Calculated properties

| Compound | Symmetry | System | Functional | Remark | Work function [eV] |
|---|---|---|---|---|---|
| (110)-oriented Nb8Ir surface | I4/mmm | t_film = 20.5 Å | DFT-PBEsol | - | 4.60 |
| NiAgCu2Al6 | P3m1 | (11-20) surface, 8.3 Å film | DFT-PBEsol | - | 4.66 |
| (001)-oriented La5RuTe4 surface | I4/m | t_film = 12.8 Å | DFT-PBEsol | - | 3.23 |
| (10-10)-oriented ScZr2Zn6 surface | P6/mmm | t_film = 19.2 Å | DFT (LDA) | - | 4.58 |
| (100)-oriented ScTiN surface | Pnma | t_film = 10.6 Å | vdW-DF-cx | doubtful: the cells may differ in a second way, such as a distortion that only some of them made, so their differences needn't come from the stated change | 3.46 |
| (10-10)-oriented LaAg2Sn surface | P63/mmc | t_film = 12.4 Å | HSE12 | - | 3.11 |
| Hf3Al2 | P42/mnm | (100) surface, 7.5 Å film | DFT-HSE06 | - | 3.81 |
| Ni2Sn3 | - | film with its surfaces parallel to the (0001) planes, ~12 Å thick, outermost Sn replaced by Al | MGGAC | - | 4.66 |
| AuAg | P-6m2 | (11-20) surface, 5.7 Å film | WC | - | 4.63 |
| (010)-oriented TiSiGe surface | Fdd2 | t_film = 8.6 Å | WC | - | 3.61 |
| (100)-oriented IrNi5 surface | C2/m | t_film = 15.0 Å | DFT-PBEsol | - | 4.80 |
| (10-10)-oriented La3Pd6Zn2Al surface | P-3m1 | t_film = 14.7 Å | DFT-r2SCAN | - | 3.89 |
| BaLaTe2 | R-3m | (11-20) surface, 11.6 Å film | DFT-PBEsol | - | 2.54 |
| (0001)-oriented CrAl3 surface | P63/mmc | t_film = 4.5 Å | DFT-PBEsol | - | 4.40 |
| (11-20)-oriented La2Y3 surface | R-3m | t_film = 3.6 Å | DFT-PBEsol | doubtful: the cells may differ in a second way, such as a distortion that only some of them made, so their differences needn't come from the stated change | 2.82 |
| TiNiGe | - | film with its surfaces parallel to the (110) planes, ≈8-Å-thick layer with the outermost Ge substituted by Sn, indices in the ordered crystal's lattice basis | DFT-r2SCAN | - | 4.62 |
| (100)-oriented NbW4 surface | C2/m | t_film = 6.5 Å | r2SCAN+SOC | - | 4.34 |
| (100)-oriented PtIn5 surface | P21/m | t_film = 8.3 Å | DFT-r2SCAN | - | 4.11 |
| (10-10)-oriented CaAuAl surface | P-62m | t_film = 18.5 Å | SOGGA | - | 2.70 |
| (11-20)-oriented SrRhZnIn surface | R3m | t_film = 6.6 Å | HSEsol | - | 3.45 |
| (010)-oriented Ni3Sb2As2 surface | P21/c | t_film = 9.5 Å | BEEF-vdW | - | 4.83 |
| (110)-oriented VRuCoGa surface | F-43m | t_film = 4.1 Å | WC | - | 4.55 |
| Ti2TaNb8 | - | film with its surfaces parallel to the (001) planes, ≈12-Å-thick layer with the outermost Nb substituted by Zr, indices in the ordered crystal's lattice basis | DFT-r2SCAN | - | 3.26 |
| (10-10)-oriented NbV2 surface | P63/mmc | t_film = 4.4 Å | r2SCAN+SOC | - | 4.10 |